{"compound": "CaIrGe2Si", "space_group": "I4mm", "method": "DFT-r2SCAN", "Bader volume averaged over Ca sites [Å³]": 13.6, "Bader volume averaged over Ir sites [Å³]": 25.9, "Bader volume averaged over Ge sites [Å³]": 18.4, "Bader volume averaged over Si sites [Å³]": 17.5}
{"compound": "Nb₅Rh₆Au", "space_group": "Immm, no. 71", "method": "DFT-r2SCAN", "optical reflectivity R at 450 nm [%]": 60, "optical reflectivity R at 550 nm [%]": 62, "optical reflectivity R at 633 nm [%]": 62, "optical reflectivity R at 650 nm [%]": 62}
{"compound": "RbNa3Au2Sb2", "space_group": "Pm", "method": "r2SCAN+rVV10", "heat of formation [eV atom⁻¹]": -0.49}
{"compound": "Cs₄OsH₆", "space_group": "Im-3m, no. 229", "method": "r2SCAN+rVV10", "Bader volume averaged over Cs sites [Å³]": 46.1, "Bader volume averaged over Os sites [Å³]": 19.9, "Bader volume averaged over H sites [Å³]": 12.9}
{"compound": "KYGe₂O₆", "space_group": "C2/c, no. 15", "method": "DFT-r2SCAN", "heat of formation [eV atom⁻¹]": -2.45}
{"compound": "InSn2Te4", "space_group": "I-42d", "method": "r2SCAN+rVV10", "NN In–Te separation [angstrom]": 2.87, "NN Sn–Te separation [angstrom]": 3.01}
{"compound": "InAlTe3", "space_group": "P21/c", "method": "r2SCAN+rVV10", "In 5s orbital occupancy per atom": 1.1, "normalized first moment of the occupied In 5s projected density of states about the VBM [eV]": -5.65, "In 5p orbital occupancy per atom": 1.7, "Al 3p orbital occupancy per atom": 1.8, "Te 5s orbital occupancy per atom": 1.7, "normalized first moment of the occupied Te 5s projected density of states about the VBM [eV]": -10.67}
{"compound": "CrPt12Cu3", "space_group": "P4/mmm", "method": "DFT-r2SCAN", "partial DOS of Cr 3d states at EF per eV and Cr atom": 1.29, "partial DOS of Pt 5d states at EF per eV and Pt atom": 0.90, "partial DOS of Cu 3d states at EF per eV and Cu atom": 0.26}
{"compound": "Pd₂AgZn₂", "space_group": "P4/mbm, no. 127", "method": "DFT-r2SCAN", "optical reflectivity R at 450 nm [%]": 56, "optical reflectivity R at 550 nm [%]": 52, "optical reflectivity R at 633 nm [%]": 63, "optical reflectivity R at 650 nm [%]": 64}
{"compound": "Fr₂KYBr₆", "space_group": "Fm-3m, no. 225", "method": "r2SCAN+rVV10", "average electron effective mass [m_e]": 1.50}
{"compound": "Nb5V2Mo4", "space_group": "C2/m", "method": "DFT-r2SCAN", "heat of formation [eV atom⁻¹]": -0.05}
{"compound": "SrCa₂LaCu", "space_group": "P4/mmm, no. 123", "method": "DFT-r2SCAN", "product of resistivity and electron mean free path along the least favourable axis [×10⁻¹⁶ Ω m²]": 24.9}